Computed values

| formula | symmetry | case | theory | remark | result |
|---|---|---|---|---|---|
| ZnWO3 | R-3c | uniaxial strain ∥ [11-20]: +1% | GGA-PBEsol | - | strain averaged over the two transverse directions -0.442 % |
| fluoroperovskite CsCaF3 | - | - | GW (G₀W₀@PBE) | - | theoretical lowest direct band-gap energy E_dir 10.56 eV |
| Ru3Rh | Pm-3m | - | DFT-LDA | without LO-TO splitting | top zone-centre optical mode 191 cm⁻¹ |
| Sr3Fe2O5Br2 | I4/mmm | +1.5% biaxial strain parallel to (001) | PBE+D3(BJ) | not the ground state | net spin moment 0.66 μB per atom |
| Mg2ZnO3 | I4/mmm | +0.75% biaxial strain in the (001) plane | DFT-LDA | - | strain energy E_s 1.018 meV atom⁻¹; average in-plane stress (σ_xx + σ_yy)/2 (tensile > 0) 2.278 GPa |
| ordered Na0.5Li0.5GaSe2 | C2221 | - | PET-OMAD-S (machine-learned potential) | - | average volume per atom 25.4 Å3/atom |
| TiTaMo4 | Amm2 | ε = +2.4% along [001], all other strain components zero | EAM (force field) | - | strain energy E_s 9.735 meV atom⁻¹; axial stress under uniaxial loading (tensile positive) 7.828 GPa |
| TaVO5 | Pmm2 | - | GGA-PBEsol | - | E_form -2.58 eV/atom |
| Mn11Fe12C6 | Fm-3m | - | GGA-PBE | - | largest atomic spin magnetic moment 1.800 μ_B |
| Si5Ge7 | Cm | at 2 GPa | GGA-PBEsol | - | theoretical lowest direct band-gap energy E_dir 0.153 eV |
| Fe5Co2PdNi2 | P4/mmm | uniaxial strain ∥ [001]: +1.5% | EAM (force field) | doubtful: it relaxed to a cell whose proportions differ from the given one's by over 8% | average volume per atom 11.8 Å3/atom |
| ordered Bi2SbTe2.5Se0.5 | P3m1 | +3% biaxial strain parallel to (0001) | PBE+D3(BJ) | - | average volume per atom 32.8 Å3/atom |
| ordered CdSn0.5Ge0.5O3 | R3 | - | GGA-PBEsol | - | theoretical band gap E_g 0.53 eV |
| ordered CoAs0.5Sb0.5 | Cm | - | revPBE | - | theoretical band gap E_g 0.00 eV |
| SrAgBi | P63/mmc | shear strain of +3.38% between the [11-20] and [0001] directions | r²SCAN | - | strain energy E_s 2.278 meV atom⁻¹; τ 0.710 GPa |
| GaN | Fm-3m | constrained to the ScN lattice | SevenNet-0 (machine-learned potential) | - | second-order elastic constant C11 123.1 GPa; second-order elastic constant C12 162.4 GPa; second-order elastic constant C44 144.2 GPa |